When the gas-phase dissociative ionization e⁻ + La(NH2)3 → La(NH2)2⁺ + NH2 + 2 e⁻ is calculated with r2SCAN-D4//ωB97X-D3(BJ) (remark: not checked against measurements), the thermodynamic threshold energy at 0 K is 8.64 eV.
We ran ωB97M-V//ωB97X-D3(BJ) on MnO⁺ formation from gas-phase MnOF (e⁻ + MnOF → MnO⁺ + F + 2e⁻) (remark: not checked against measurements; spin-contaminated) and found that its thermodynamic threshold energy at 0 K is 13.42 eV.
When the gas-phase ion-pair formation e⁻ + OCH2CF3 → CF3CHO⁺ + H⁻ + e⁻ (parent molecule: 2,2,2-trifluoroethoxyl radical) is calculated with ωB97M-V//ωB97X-D3(BJ) (remark: not checked against measurements), the thermodynamic threshold energy at 0 K is 11.31 eV.
When the gas-phase dissociative ionization e⁻ + WOCl4(NCMe) → WCl4(NCMe) + O⁺ + 2 e⁻ (NCMe: acetonitrile) is calculated with PBE0-D3(BJ)//ωB97X-D3(BJ) (remark: not checked against measurements), the thermodynamic threshold energy at 0 K is 19.40 eV.
We ran ωB97M-V//ωB97X-D3(BJ) on the gas-phase dissociative ionization e⁻ + Ga(iPr)2 → Ga(iPr)⁺ + iPr + 2 e⁻ (remark: not checked against measurements) and found that its thermodynamic threshold energy at 0 K is 8.07 eV.
We ran r2SCAN-D4//ωB97X-D3(BJ) on dissociative electron attachment to gas-phase InCl₂(OSiH₃) yielding Cl⁻ and InCl(OSiH₃) (remark: not checked against measurements) and found that its thermodynamic threshold energy at 0 K is 0.03 eV.
When ion-pair production in the gas phase (e + NbO(NH₂) → Nb(NH₂)⁺ + O⁻ + e) is calculated with B2GP-PLYP-D3(BJ)//ωB97X-D3(BJ) (remark: not checked against measurements), the thermodynamic threshold energy at 0 K is 12.66 eV.
When the gas-phase electron-impact dissociative ionization Co(CO) + e⁻ → Co⁺ + CO + 2e⁻ is calculated with PBE0-D3(BJ)//ωB97X-D3(BJ) (remark: not checked against measurements), the thermodynamic threshold energy at 0 K is 8.70 eV.
We ran PBE0-D3(BJ)//ωB97X-D3(BJ) on F⁻ formation from gas-phase NbF by electron attachment with loss of atomic Nb (remark: not checked against measurements) and found that its thermodynamic threshold energy at 0 K is 2.47 eV.
When the gas-phase dissociative electron attachment e⁻ + InH3(py) → InH2(py) + H⁻ (py: pyridine) is calculated with r2SCAN-D4//ωB97X-D3(BJ) (remark: not checked against measurements), the thermodynamic threshold energy at 0 K is 2.33 eV.
We ran B2GP-PLYP-D3(BJ)//ωB97X-D3(BJ) on Br⁻ formation from gas-phase PbBr by electron attachment with loss of atomic Pb (remark: not checked against measurements; an atom's spin-orbit lowering may be too small) and found that its thermodynamic threshold energy at 0 K is -0.35 eV.
We ran B2GP-PLYP-D3(BJ)//ωB97X-D3(BJ) on the gas-phase dissociative ionization e⁻ + ZnH(OMe) → ZnH + OCH3⁺ (rearranged) + 2 e⁻ (remark: not checked against measurements) and found that its thermodynamic threshold energy at 0 K is 10.90 eV.
We ran ωB97M-V//ωB97X-D3(BJ) on the gas-phase dissociative ionization e⁻ + NEt3 → NEt2⁺ (rearranged) + C2H5 + 2 e⁻ (parent molecule: triethylamine) and found that its thermodynamic threshold energy at 0 K is 8.22 eV.
When the gas-phase dissociative ionization e⁻ + ZrCp2Me → ZrCp2⁺ + CH3 + 2 e⁻ is calculated with r2SCAN-D4//ωB97X-D3(BJ) (remark: not checked against measurements), the thermodynamic threshold energy at 0 K is 8.00 eV.
We ran r2SCAN-D4//ωB97X-D3(BJ) on gas-phase dissociative attachment (e + GeCl₃(NC₄H₈) → NC₄H₈⁻ + GeCl₃) (ligand: pyrrolidino) (remark: not checked against measurements) and found that its thermodynamic threshold energy at 0 K is 2.27 eV.
When the gas-phase dissociative ionization e⁻ + Mo(CO)2(PMe3) → Mo(CO)(PMe3) + CO⁺ + 2 e⁻ is calculated with r2SCAN-D4//ωB97X-D3(BJ) (remark: not checked against measurements), the thermodynamic threshold energy at 0 K is 16.67 eV.
When the gas-phase ion-pair formation e⁻ + MgHEt → MgH⁺ + C2H5⁻ + e⁻ is calculated with ωB97M-V//ωB97X-D3(BJ) (remark: not checked against measurements), the thermodynamic threshold energy at 0 K is 9.57 eV.
When the gas-phase dissociative electron attachment e⁻ + dmbd → CH3C(CH2)C(CH)CH3 + H⁻ (parent molecule: 2,3-dimethyl-1,3-butadiene) is calculated with CCSD(T)//ωB97X-D3(BJ) (remark: not checked against measurements), the thermodynamic threshold energy at 0 K is 4.03 eV.
We ran PBE0-D3(BJ)//ωB97X-D3(BJ) on the gas-phase dissociative electron attachment e⁻ + In(NMe2)2 → In(NMe2)⁻ + NMe2 (remark: not checked against measurements) and found that its thermodynamic threshold energy at 0 K is 0.36 eV.
We ran ωB97M-V//ωB97X-D3(BJ) on the gas-phase dissociative ionization e⁻ + ZnCl(acac) → ZnCl⁺ + acac + 2 e⁻ (acac: acetylacetonato) (remark: not checked against measurements) and found that its thermodynamic threshold energy at 0 K is 13.01 eV.
When the gas-phase DEA reaction GeFCl + e⁻ → GeF⁻ + Cl is calculated with B2GP-PLYP-D3(BJ)//ωB97X-D3(BJ) (remark: not checked against measurements), the thermodynamic threshold energy at 0 K is 3.27 eV.
When the gas-phase dissociative ionization e⁻ + ZrCp2Cl → ZrCp2⁺ + Cl + 2 e⁻ is calculated with B2GP-PLYP-D3(BJ)//ωB97X-D3(BJ) (remark: not checked against measurements), the thermodynamic threshold energy at 0 K is 10.52 eV.
We ran B2GP-PLYP-D3(BJ)//ωB97X-D3(BJ) on neutral loss of H₂O on electron ionization of gaseous GaCl₂(OH₂) (products: GaCl₂⁺ + H₂O + 2 e⁻) (remark: not checked against measurements) and found that its thermodynamic threshold energy at 0 K is 8.68 eV.
When the gas-phase dissociative ionization e⁻ + SnMe2Br2 → SnMe2Br + Br⁺ + 2 e⁻ is calculated with r2SCAN-D4//ωB97X-D3(BJ) (remark: not checked against measurements), the thermodynamic threshold energy at 0 K is 15.26 eV.
When the gas-phase dissociative ionization e⁻ + PH2(SH) → PH(SH) + H⁺ + 2 e⁻ is calculated with r2SCAN-D4//ωB97X-D3(BJ) (remark: not checked against measurements), the thermodynamic threshold energy at 0 K is 16.63 eV.
We ran ωB97M-V//ωB97X-D3(BJ) on the gas-phase ion-pair formation e⁻ + CFBr → CF⁺ + Br⁻ + e⁻ (remark: not checked against measurements) and found that its thermodynamic threshold energy at 0 K is 8.52 eV.
We ran ωB97M-V//ωB97X-D3(BJ) on the gas-phase dissociative ionization e⁻ + Sn(CH2Ph)Cl3 → SnCl3⁺ + CH2Ph + 2 e⁻ (remark: not checked against measurements) and found that its thermodynamic threshold energy at 0 K is 11.09 eV.
When gas-phase dissociative attachment (e + ZrF(OH) → OH⁻ + ZrF) is calculated with B2GP-PLYP-D3(BJ)//ωB97X-D3(BJ) (remark: not checked against measurements; a ground state's spin is unsure; spin-contaminated), the thermodynamic threshold energy at 0 K is 3.80 eV.
We ran B2GP-PLYP-D3(BJ)//ωB97X-D3(BJ) on the gas-phase electron-impact dissociative ionization BH₂(PH₃) + e⁻ → H⁺ + BH(PH₃) + 2e⁻ (remark: not checked against measurements) and found that its thermodynamic threshold energy at 0 K is 17.74 eV.
When the gas-phase DEA reaction SnF(OH) + e⁻ → Sn(OH)⁻ + F is calculated with ωB97M-V//ωB97X-D3(BJ) (remark: not checked against measurements), the thermodynamic threshold energy at 0 K is 4.52 eV.
When the gas-phase dissociative electron attachment e⁻ + Si(NMe2)3(OEt) → Si(NMe2)2(OEt) + NMe2⁻ is calculated with B2GP-PLYP-D3(BJ)//ωB97X-D3(BJ) (remark: not checked against measurements), the thermodynamic threshold energy at 0 K is 3.80 eV.
When ion-pair production in the gas phase (e + HfHCl → HfH⁺ + Cl⁻ + e) is calculated with r2SCAN-D4//ωB97X-D3(BJ) (remark: not checked against measurements), the thermodynamic threshold energy at 0 K is 8.53 eV.